DFT results

When SrSn2As2 (R-3m) (-1.6% biaxial strain in the (0001) plane) is calculated with DFT (PBEsol) (remark: without LO-TO splitting), the top optical phonon is 196 cm⁻¹.
We ran SevenNet-l3i5 (machine-learned potential) on tetragonal InAl2Sb3 (I-4m2) (lattice fixed to that of GaAl2Sb3) (remark: without LO-TO splitting) and found that its top optical phonon is 324 cm⁻¹.
We ran rigid-ion Morse (force field) on LiScO2 (P41212) (remark: without LO-TO splitting) and found that its top optical phonon is 805 cm⁻¹.
When orthorhombic MoNb4N5 (Immm) is calculated with PET-MAD-S 1.6 (machine-learned potential) (remark: without LO-TO splitting), the top optical phonon is 561 cm⁻¹.